DFT results

| compound | case | theory | remark | log10(r_net / s⁻¹) per site at 150 °C, competing reactions neglected | log10(r_net / s⁻¹) per site at 250 °C, competing reactions neglected | log10(r_net / s⁻¹) per site at 350 °C, competing reactions neglected |
|---|---|---|---|---|---|---|
| non-crystalline HfO2 with 6.7 surface OH groups per square nanometer | reaction O-H* + Hf(NO3)4 → O-Hf(NO3)3* + HNO3 at a full inhibitor layer of butanethiol (bound by BuSH + OH* → C4H9S* + H2O; 3.3 per nm²), less one molecule per cell,, 1.19 nm² cell, gas at 10 Pa | transition-state theory on ωB97M-V//r²SCAN+rVV10 | not checked against measurements; a higher saddle may lie on the way; an unconfirmed saddle; one patch of a glass that a learned potential made; with estimated vibrations | 2.7 | 4.0 | 4.0 |
| non-crystalline SiO2 with 4.1 surface OH groups per square nanometer | reaction O-[C6H15Si]* + HfCl4 → O-HfCl3* + [C6H15Si]Cl at a full inhibitor layer of (tert-butyl)(dimethylamino)dimethylsilane (bound by SiMe2(tBu)(NMe2) + H* → SiC6H15* + C2H7N; 2.1 per nm²), less one molecule per cell,, 1.45 nm² cell, gas at 10 Pa | transition-state theory on rev-vdW-DF2//r²SCAN+rVV10 | not checked against measurements; one patch of a glass that a learned potential made; the slab has a lower form; with estimated vibrations | -15.0 | -12.4 | -10.5 |